Calculated properties

Formula & Space group & System & Method & Result \\
\hline
CuGaSeS & No. 9 & temperature: 600, bands: hse06, carriers: electrons, doping: 19 & AMSET without the carriers' screening of phonons (r2SCAN's bands fitted to HSE06's, with spin-orbit coupling) & electron mobility at 600 K (AMSET) 221 cm2/V·s; electron drift mobility along the second-best axis at T = 600 K from AMSET 222 cm2/V·s; fraction of electron scattering due to polar phonons in the pure crystal at 600 K 94 %; 1/τ_POP (electrons, pure crystal, 600 K) 41.3 per ps; electron mobility at n = 10¹⁹ cm⁻³ and 600 K (AMSET) 146 cm2/V·s; AMSET n-type conductivity at 600 K for n = 10¹⁹ cm⁻³ 235 S/cm \\
CaCu2O4 (calcium copper oxide) & No. 88 & - & AMSET without the carriers' screening of phonons (r2SCAN's bands fitted to HSE06's, with spin-orbit coupling) & electron mobility at 600 K (AMSET) 7 cm2/V·s; maximum n-type power factor at 600 K (AMSET) 8.6 μW/(cm K²); Seebeck coefficient calculated with AMSET at 600 K and an electron concentration of 10¹⁹ cm⁻³ -460 μV/K; peak dimensionless figure of merit for electron carriers at 600 K with an assumed phonon thermal conductivity κ_ph 0.41; electron drift mobility along the second-best axis at T = 600 K from AMSET 8 cm2/V·s; 1/τ_POP (electrons, pure crystal, 600 K) 106.9 per ps \\
olivine-type Mg2SiS4 & - & - & AMSET without the carriers' screening of phonons (r2SCAN's bands fitted to HSE06's, with spin-orbit coupling) & electron mobility at 600 K (AMSET) 16 cm2/V·s; maximum n-type power factor at 600 K (AMSET) 3.2 μW/(cm K²); Seebeck coefficient calculated with AMSET at 600 K and an electron concentration of 10¹⁹ cm⁻³ -291 μV/K; peak dimensionless figure of merit for electron carriers at 600 K with an assumed phonon thermal conductivity κ_ph 0.15; electron drift mobility along the second-best axis at T = 600 K from AMSET 19 cm2/V·s; 1/τ_POP (electrons, pure crystal, 600 K) 222.0 per ps \\
zinc-blende CdS & F-43m & - & AMSET without the carriers' screening of phonons (r2SCAN's bands fitted to HSE06's, with spin-orbit coupling) & electron mobility at 600 K (AMSET) 86 cm2/V·s; maximum n-type power factor at 600 K (AMSET) 3.4 μW/(cm K²); Seebeck coefficient calculated with AMSET at 600 K and an electron concentration of 10¹⁹ cm⁻³ -176 μV/K; peak dimensionless figure of merit for electron carriers at 600 K with an assumed phonon thermal conductivity κ_ph 0.17; electron drift mobility along the second-best axis at T = 600 K from AMSET 86 cm2/V·s; 1/τ_POP (electrons, pure crystal, 600 K) 100.5 per ps \\
ordered Cs1.5Na0.5S & No. 72 & - & AMSET without the carriers' screening of phonons (r2SCAN's bands fitted to HSE06's, with spin-orbit coupling) & electron mobility at 600 K (AMSET) 10 cm2/V·s; maximum n-type power factor at 600 K (AMSET) 1.4 μW/(cm K²); Seebeck coefficient calculated with AMSET at 600 K and an electron concentration of 10¹⁹ cm⁻³ -255 μV/K; peak dimensionless figure of merit for electron carriers at 600 K with an assumed phonon thermal conductivity κ_ph 0.08; electron drift mobility along the second-best axis at T = 600 K from AMSET 10 cm2/V·s; 1/τ_POP (electrons, pure crystal, 600 K) 452.4 per ps \\
K3SbSe4 & No. 161 & - & AMSET without the carriers' screening of phonons (r2SCAN's bands fitted to HSE06's, with spin-orbit coupling) & electron mobility at 600 K (AMSET) 4 cm2/V·s; maximum n-type power factor at 600 K (AMSET) 1.2 μW/(cm K²); Seebeck coefficient calculated with AMSET at 600 K and an electron concentration of 10¹⁹ cm⁻³ -339 μV/K; peak dimensionless figure of merit for electron carriers at 600 K with an assumed phonon thermal conductivity κ_ph 0.07; electron drift mobility along the second-best axis at T = 600 K from AMSET 4 cm2/V·s; 1/τ_POP (electrons, pure crystal, 600 K) 421.0 per ps \\
orthorhombic GeS & - & - & AMSET without the carriers' screening of phonons (r2SCAN's bands fitted to HSE06's, with spin-orbit coupling) & electron mobility at 600 K (AMSET) 32 cm2/V·s; maximum n-type power factor at 600 K (AMSET) 30.9 μW/(cm K²); Seebeck coefficient calculated with AMSET at 600 K and an electron concentration of 10¹⁹ cm⁻³ -435 μV/K; peak dimensionless figure of merit for electron carriers at 600 K with an assumed phonon thermal conductivity κ_ph 1.06; electron drift mobility along the second-best axis at T = 600 K from AMSET 25 cm2/V·s; 1/τ_POP (electrons, pure crystal, 600 K) 106.9 per ps \\
TeSe3O & No. 1 & - & AMSET without the carriers' screening of phonons (r2SCAN's bands fitted to HSE06's, with spin-orbit coupling) & electron mobility at 600 K (AMSET) 2 cm2/V·s; maximum n-type power factor at 600 K (AMSET) 3.3 μW/(cm K²); Seebeck coefficient calculated with AMSET at 600 K and an electron concentration of 10¹⁹ cm⁻³ -484 μV/K; peak dimensionless figure of merit for electron carriers at 600 K with an assumed phonon thermal conductivity κ_ph 0.18; electron drift mobility along the second-best axis at T = 600 K from AMSET 2 cm2/V·s; 1/τ_POP (electrons, pure crystal, 600 K) 371.4 per ps \\
In2Te2Se & No. 9 & temperature: 600, bands: hse06, carriers: electrons, doping: 19 & AMSET without the carriers' screening of phonons (r2SCAN's bands fitted to HSE06's, with spin-orbit coupling) & electron mobility at 600 K (AMSET) 115 cm2/V·s; electron drift mobility along the second-best axis at T = 600 K from AMSET 105 cm2/V·s; fraction of electron scattering due to polar phonons in the pure crystal at 600 K 96 %; 1/τ_POP (electrons, pure crystal, 600 K) 78.4 per ps; electron mobility at n = 10¹⁹ cm⁻³ and 600 K (AMSET) 85 cm2/V·s; AMSET n-type conductivity at 600 K for n = 10¹⁹ cm⁻³ 136 S/cm \\
BaSr2AlO4F & No. 140 & temperature: 600, carriers: electrons, doping: 19 & AMSET, without screening, in r2SCAN with spin-orbit coupling & electron mobility at 600 K (AMSET) 3 cm2/V·s; Seebeck coefficient calculated with AMSET at 600 K and an electron concentration of 10¹⁹ cm⁻³ -436 μV/K; maximum n-type power factor at 600 K (AMSET) 3.2 μW/(cm K²) \\
MgSb2 (magnesium antimonide) & No. 98 & temperature: 600, carriers: electrons, doping: 19 & AMSET, without screening, in r2SCAN with spin-orbit coupling & electron mobility at 600 K (AMSET) 108 cm2/V·s; Seebeck coefficient calculated with AMSET at 600 K and an electron concentration of 10¹⁹ cm⁻³ -377 μV/K; maximum n-type power factor at 600 K (AMSET) 42.3 μW/(cm K²) \\
Ca2P2Se6 & No. 14 & temperature: 600, carriers: electrons, doping: 19 & AMSET, without screening, in r2SCAN with spin-orbit coupling & electron mobility at 600 K (AMSET) 2 cm2/V·s; Seebeck coefficient calculated with AMSET at 600 K and an electron concentration of 10¹⁹ cm⁻³ -508 μV/K; maximum n-type power factor at 600 K (AMSET) 4.1 μW/(cm K²) \\
ordered Mg0.2Zn0.8S & No. 82 & temperature: 600, bands: hse06, carriers: electrons, doping: 19 & AMSET without the carriers' screening of phonons (r2SCAN's bands fitted to HSE06's, with spin-orbit coupling) & electron mobility at 600 K (AMSET) 68 cm2/V·s; electron drift mobility along the second-best axis at T = 600 K from AMSET 68 cm2/V·s; fraction of electron scattering due to polar phonons in the pure crystal at 600 K 95 %; 1/τ_POP (electrons, pure crystal, 600 K) 105.0 per ps; electron mobility at n = 10¹⁹ cm⁻³ and 600 K (AMSET) 50 cm2/V·s; AMSET n-type conductivity at 600 K for n = 10¹⁹ cm⁻³ 80 S/cm \\
Ca3(BO3)P & No. 194 & temperature: 600, carriers: electrons, doping: 19 & AMSET, without screening, in r2SCAN with spin-orbit coupling & electron mobility at 600 K (AMSET) 3 cm2/V·s; Seebeck coefficient calculated with AMSET at 600 K and an electron concentration of 10¹⁹ cm⁻³ -479 μV/K; maximum n-type power factor at 600 K (AMSET) 5.4 μW/(cm K²) \\
Y3GaS6 (yttrium gallium sulfide) & No. 146 & - & AMSET without the carriers' screening of phonons (r2SCAN's bands fitted to HSE06's, with spin-orbit coupling) & electron mobility at 600 K (AMSET) 3 cm2/V·s; maximum n-type power factor at 600 K (AMSET) 5.9 μW/(cm K²); Seebeck coefficient calculated with AMSET at 600 K and an electron concentration of 10¹⁹ cm⁻³ -497 μV/K; peak dimensionless figure of merit for electron carriers at 600 K with an assumed phonon thermal conductivity κ_ph 0.31; electron drift mobility along the second-best axis at T = 600 K from AMSET 3 cm2/V·s; 1/τ_POP (electrons, pure crystal, 600 K) 460.7 per ps \\
K2AgTaTe4 (potassium silver tantalum telluride) & No. 70 & - & AMSET without the carriers' screening of phonons (r2SCAN's bands fitted to HSE06's, with spin-orbit coupling) & electron mobility at 600 K (AMSET) 1 cm2/V·s; maximum n-type power factor at 600 K (AMSET) 2.6 μW/(cm K²); Seebeck coefficient calculated with AMSET at 600 K and an electron concentration of 10¹⁹ cm⁻³ -530 μV/K; peak dimensionless figure of merit for electron carriers at 600 K with an assumed phonon thermal conductivity κ_ph 0.15; electron drift mobility along the second-best axis at T = 600 K from AMSET 1 cm2/V·s; 1/τ_POP (electrons, pure crystal, 600 K) 560.2 per ps \\
Cu2ZnGeTe2S2 & No. 31 & temperature: 600, carriers: electrons, doping: 19 & AMSET, without screening, in r2SCAN with spin-orbit coupling & electron mobility at 600 K (AMSET) 24 cm2/V·s; Seebeck coefficient calculated with AMSET at 600 K and an electron concentration of 10¹⁹ cm⁻³ -438 μV/K; maximum n-type power factor at 600 K (AMSET) 16.6 μW/(cm K²) \\
Bi2Te2S & No. 166 & temperature: 600, bands: hse06, carriers: electrons, doping: 19 & AMSET without the carriers' screening of phonons (r2SCAN's bands fitted to HSE06's, without spin-orbit coupling) & electron mobility at 600 K (AMSET) 200 cm2/V·s; electron drift mobility along the second-best axis at T = 600 K from AMSET 235 cm2/V·s; fraction of electron scattering due to polar phonons in the pure crystal at 600 K 95 %; 1/τ_POP (electrons, pure crystal, 600 K) 60.9 per ps; electron mobility at n = 10¹⁹ cm⁻³ and 600 K (AMSET) 139 cm2/V·s; AMSET n-type conductivity at 600 K for n = 10¹⁹ cm⁻³ 223 S/cm \\
Ag2HgGeS4 & No. 7 & - & AMSET without the carriers' screening of phonons (r2SCAN's bands fitted to HSE06's, with spin-orbit coupling) & electron mobility at 600 K (AMSET) 70 cm2/V·s; maximum n-type power factor at 600 K (AMSET) 3.2 μW/(cm K²); Seebeck coefficient calculated with AMSET at 600 K and an electron concentration of 10¹⁹ cm⁻³ -179 μV/K; peak dimensionless figure of merit for electron carriers at 600 K with an assumed phonon thermal conductivity κ_ph 0.17; electron drift mobility along the second-best axis at T = 600 K from AMSET 67 cm2/V·s; 1/τ_POP (electrons, pure crystal, 600 K) 125.9 per ps \\
Tl2HfTe3 (thallium hafnium telluride) & No. 11 & - & AMSET without the carriers' screening of phonons (r2SCAN's bands fitted to HSE06's, with spin-orbit coupling) & electron mobility at 600 K (AMSET) 11 cm2/V·s; maximum n-type power factor at 600 K (AMSET) 7.1 μW/(cm K²); Seebeck coefficient calculated with AMSET at 600 K and an electron concentration of 10¹⁹ cm⁻³ -201 μV/K; peak dimensionless figure of merit for electron carriers at 600 K with an assumed phonon thermal conductivity κ_ph 0.35; electron drift mobility along the second-best axis at T = 600 K from AMSET 3 cm2/V·s; 1/τ_POP (electrons, pure crystal, 600 K) 230.2 per ps \\
chalcopyrite MgSiAs2 & - & - & AMSET without the carriers' screening of phonons (r2SCAN's bands fitted to HSE06's, with spin-orbit coupling) & electron mobility at 600 K (AMSET) 113 cm2/V·s; maximum n-type power factor at 600 K (AMSET) 22.1 μW/(cm K²); Seebeck coefficient calculated with AMSET at 600 K and an electron concentration of 10¹⁹ cm⁻³ -265 μV/K; peak dimensionless figure of merit for electron carriers at 600 K with an assumed phonon thermal conductivity κ_ph 0.48; electron drift mobility along the second-best axis at T = 600 K from AMSET 116 cm2/V·s; 1/τ_POP (electrons, pure crystal, 600 K) 40.3 per ps \\
MgHg2S3 & Imm2 & temperature: 600, bands: hse06, carriers: electrons, doping: 19 & AMSET without the carriers' screening of phonons (r2SCAN's bands fitted to HSE06's, with spin-orbit coupling) & electron mobility at 600 K (AMSET) 61 cm2/V·s; electron drift mobility along the second-best axis at T = 600 K from AMSET 58 cm2/V·s; fraction of electron scattering due to polar phonons in the pure crystal at 600 K 96 %; 1/τ_POP (electrons, pure crystal, 600 K) 154.4 per ps; electron mobility at n = 10¹⁹ cm⁻³ and 600 K (AMSET) 54 cm2/V·s; AMSET n-type conductivity at 600 K for n = 10¹⁹ cm⁻³ 86 S/cm \\
Rb2Zn3SiAs4 & No. 21 & - & AMSET without the carriers' screening of phonons (r2SCAN's bands fitted to HSE06's, with spin-orbit coupling) & electron mobility at 600 K (AMSET) 33 cm2/V·s; maximum n-type power factor at 600 K (AMSET) 6.4 μW/(cm K²); Seebeck coefficient calculated with AMSET at 600 K and an electron concentration of 10¹⁹ cm⁻³ -301 μV/K; peak dimensionless figure of merit for electron carriers at 600 K with an assumed phonon thermal conductivity κ_ph 0.32; electron drift mobility along the second-best axis at T = 600 K from AMSET 48 cm2/V·s; 1/τ_POP (electrons, pure crystal, 600 K) 171.5 per ps \\
BaCuScS3 (barium copper scandium sulfide) & No. 63 & - & AMSET without the carriers' screening of phonons (r2SCAN's bands fitted to HSE06's, with spin-orbit coupling) & electron mobility at 600 K (AMSET) 10 cm2/V·s; maximum n-type power factor at 600 K (AMSET) 3.9 μW/(cm K²); Seebeck coefficient calculated with AMSET at 600 K and an electron concentration of 10¹⁹ cm⁻³ -334 μV/K; peak dimensionless figure of merit for electron carriers at 600 K with an assumed phonon thermal conductivity κ_ph 0.19; electron drift mobility along the second-best axis at T = 600 K from AMSET 7 cm2/V·s; 1/τ_POP (electrons, pure crystal, 600 K) 271.4 per ps \\